Ti4AgZn (P4/mmm), (110) surface, 4.2 Å film by PBEsol => work function 4.15 eV
cubic VIrCuGa (F-43m, no. 216) by PBEsol => density of states within about 0.2 eV of the Fermi level 0.421 states/eV per atom, mean Fermi velocity 1.659 10⁵ m/s